Calculated properties

Task: estimate the r²SCAN result for the Ti-F pair (Ti on Ru's site and F off-centre on a vacant Ru site) in Ru in P63/mmc (96-site supercell, 1.98 Å apart, on lattice sites 2.65 Å apart, sharing 2 host neighbours, F beside 2 Ru).
Answer: relaxation volume difference ΔΩ_rel (pair minus sum of isolated defects) 0.0 Å³, largest shift in position of any host atom 0.08 angstrom, Bader charge on Ti 1.49 e, minimum Ti-Ru distance 2.64 angstrom, off-centre shift of titanium relative to its lattice site 0.07 angstrom and Bader charge on F -0.71 e

Task: estimate the r²SCAN result for the Co-Cl complex formed by replacing two Cu atoms with one Co and one Cl in cubic Cu in Fm-3m (108-site supercell, 3.60 Å apart, on lattice sites 3.57 Å apart, sharing 4 host neighbours).
Answer: relaxation volume difference ΔΩ_rel (pair minus sum of isolated defects) 0.1 Å³, largest shift in position of any host atom 0.09 angstrom, Bader charge on Co 0.18 e, minimum Co-Cu distance 2.52 angstrom, off-centre shift of cobalt relative to its lattice site 0.02 angstrom and Bader charge on Cl -0.60 e

Q: What does r²SCAN give for the Ti_Ir-H_i pair in cubic Ir in Fm-3m (108-site supercell, 4.30 Å apart, sharing 1 host neighbour, H beside 6 Ir)?
A: The relaxation volume difference ΔΩ_rel (pair minus sum of isolated defects) is 0.0 Å³, the largest shift in position of any host atom is 0.06 angstrom, the Bader charge on Ti is 1.58 e, the minimum Ti-Ir distance is 2.68 angstrom, the off-centre shift of titanium relative to its lattice site is 0.00 angstrom and the Bader charge on H is 0.00 e.

Task: estimate the r²SCAN result for the Cl_Mo–F_Mo pair (with F off-center) in cubic Mo in Im-3m (108-site supercell, 2.53 Å apart, on lattice sites 3.15 Å apart, sharing no host neighbours, F beside 4 Mo).
Answer: relaxation volume difference ΔΩ_rel (pair minus sum of isolated defects) 1.1 Å³, largest shift in position of any host atom 0.09 angstrom, Bader charge on Cl -0.79 e, minimum Cl-Mo distance 2.43 angstrom, off-centre shift of chlorine relative to its lattice site 0.72 angstrom and Bader charge on F -0.79 e

Q: What does r²SCAN give for the Ti_Co-C_i pair in cubic Co in Fm-3m (108-site supercell, 3.05 Å apart, sharing 3 host neighbours, C beside 6 Co)?
A: The relaxation volume difference ΔΩ_rel (pair minus sum of isolated defects) is -0.2 Å³, the largest shift in position of any host atom is 0.11 angstrom, the Bader charge on Ti is 1.34 e, the minimum Ti-Co distance is 2.53 angstrom, the off-centre shift of titanium relative to its lattice site is 0.02 angstrom and the Bader charge on C is -0.96 e.

Task: estimate the r²SCAN result for the Pt_Ni-H_i pair in orthorhombic NiSi in Pnma (MnP type structure, 96-site supercell, 2.18 Å apart, sharing 1 host neighbour, H beside 2 Ni and 2 Si).
Answer: relaxation volume difference ΔΩ_rel (pair minus sum of isolated defects) 0.6 Å³, largest shift in position of any host atom 0.21 angstrom, Bader charge on Pt -1.54 e, minimum Pt-Si distance 2.39 angstrom, off-centre shift of platinum relative to its lattice site 0.07 angstrom and Bader charge on H -0.39 e